Calculated properties

BaPd$_2$PGe (P4mm)
functional: DFT (PBEsol)
formation energy: -0.7 eV per atom

MgHfSi (P6$_3$/mmc)
functional: DFT (PBE)
remark: doubtful: it includes the strain energy of another functional's geometry
formation energy: -0.2 eV per atom

Na$_6$CSe (P-6m2)
functional: DFT (PBE)
remark: doubtful: it includes the strain energy of another functional's geometry
formation energy: 0.1 eV per atom

PbO (Pmn2$_1$)
functional: SevenNet-0+D3(BJ) (machine-learned potential)
formation energy: -1.2 eV per atom
experimental value: PbO (litharge, P4/nmm): formation enthalpy = -51.5 kcal/mol (298 K)